DFT results

crystal  space group  functional  result
WIr2Pt  Ama2  r2SCAN  C11 584 GPa; C12 234 GPa; C13 258 GPa; C22 593 GPa; C23 224 GPa; C33 559 GPa
Hf₄C₂As  Cmcm  r2SCAN  electric field gradient Vzz at C -0.66 ×10²¹ V/m²; carbon electric field gradient (EFG) asymmetry parameter 0.17; electric field gradient Vzz at As -9.32 ×10²¹ V/m²; arsenic electric field gradient (EFG) asymmetry parameter 0.76; size of the As NMR quadrupolar coupling CQ 70.1 MHz; highest nuclear quadrupole resonance frequency of arsenic 38.3 MHz
SrCuTeO6  P312  r2SCAN  first-order pressure coefficient of the electronic gap -3.3 meV/GPa; computed band gap volume deformation potential 0.31 eV; computed direct band gap deformation potential ∂Eg,dir/∂ln V -0.10 eV; normalized volume derivative of the magnetic moment, (V/M)(dM/dV) 0.30; inverse volume compressibility 94.6 GPa
Zr3Ag4Zn2  Cccm  r2SCAN  (ρλ)_max (worst transport axis) 48.3 ×10⁻¹⁶ Ω m²